Within DFT-r2SCAN, MoO₉W₂ (Cmmm, #65) (remark: doubtful: the cell and its end members may not have kept one structure) is found to have a ΔH_mix relative to WO₃ (P6/mmm) and MoO₃ (P6/mmm) of 0.946 meV/atom.